Simulation summary

r²SCAN+rVV10//rev-vdW-DF2 gives SiH2I2 adsorbed on Co/Si-terminated CoSi(100) precovered with 2.6 acac per nm² (1.56 nm² cell, acac: acetylacetonate) (remark: the same calculation in rev-vdW-DF2 missed its lab check on clean surfaces; it may split as it lands; the slab's lower magnetic state isn't used) a ΔE_ads (negative for stable adsorption) of -1.20 eV.
HSE06 hybrid DFT predicts that an Ag atom occupying a Ge lattice site (AgGe) in zinc-blende Ge0.5Si0.5 (space group F-43m, No. 216) (ordered model, charge -1) (remark: rough, as its electronic state depends on the k-points) has a d(Ag–Si) for the 4 closest Si atoms of 2.41 Å.
r²SCAN ΔSCF predicts that the nearest metal to an H on metal at interstitial H (charge -1) in amorphous In-Ga-Zn oxide (In:Ga:Zn = 1:1:4) (remark: not checked against measurements; a learned potential made the glass; without the cell's charged background, about 0.2 eV higher per unit of positive charge; some sites include a lasting rearrangement of the glass; most sites probably have a lower form) has a mean Zn 2p core-level binding-energy shift over 17 Zn sites (relative to the Zn mean in the defect-free film) of 0.13 eV, a lowest Zn 2p chemical shift from the mean zinc binding energy in the defect-free film (17 sites where the atom is zinc) of -0.24 eV and a Zn 2p core-level binding energy shift relative to the Zn average in the defect-free film (maximum over 17 sites where the atom is Zn) of 0.48 eV.
r²SCAN molecular dynamics gives one impact of a neutral 5 eV H atom on clean MgO(100) (incident along the normal, aimed at a point 0.1 Å from the highest Mg atom, on a line that passes 0.10 Å from Mg at the top and 0.09 Å from O 2.1 Å below the top, slab at 0 K, depths below the host's highest atom, negative above it) (remark: one trajectory, not a mean) a projectile depth at 12.7 fs of -1.84 Å, a projectile depth at 14.8 fs of -2.43 Å and a projectile depth at 17 fs of -3.02 Å.
r²SCAN+rVV10 predicts that a 6-layer stack of BN in Ab Bc Ab Bc Ca Ab stacking (sites lettered from the bottom, anions in capitals) (remark: not checked against measurements) has a site-averaged electrostatic potential difference φ_2 − φ_1 (layers indexed bottom to top) of 139.2 mV, a Δn_e transferred upwards from layer 1 to layer 2 of -3.30 ×10¹² cm⁻², a site-averaged electrostatic potential difference φ_3 − φ_2 (layers indexed bottom to top) of -114.5 mV, a Δn_e transferred upwards from layer 2 to layer 3 of 3.27 ×10¹² cm⁻², a site-averaged electrostatic potential difference φ_4 − φ_3 (layers indexed bottom to top) of 121.4 mV and a Δn_e transferred upwards from layer 3 to layer 4 of -3.27 ×10¹² cm⁻².
PW6B95-D3(BJ)//ωB97X-D3(BJ) gives the gas-phase ligand-exchange reaction GeH4 + Al(C2H5)3 → GeH3CH2CH3 + AlH(C2H5)2 (remark: not checked against measurements) an activation enthalpy at 298 K relative to the separated reactants on the singlet surface of 91.1 kJ mol⁻¹.
LAK on r²SCAN geometries gives an O atom (bonded to 3 In; 3.04 Å from the defect) at interstitial H (charge -1; as H on metal; nearest metals In at 1.8 Å, Zn at 2.7 Å, In at 2.9 Å, In at 3.3 Å and Ga at 3.3 Å) in amorphous indium gallium zinc oxide with an atomic ratio of In:Ga:Zn = 10:1:1 (remark: such values missed their lab check; a learned potential made the glass; the structure isn't a minimum in HSE06; usually not the lowest form at this charge) an electric quadrupole coupling constant C_Q of the O-17 nucleus of 4.47 MHz.
RPBE gives diffusion of the pair of substitutional Ge and a vacancy on Al sites along the Σ3 (112)[1-10] symmetric tilt grain boundary in CsCl-type IrAl (remark: not checked against measurements) an energy change on moving the defect from bulk IrAl to the boundary (negative if energetically favourable) of -0.26 eV.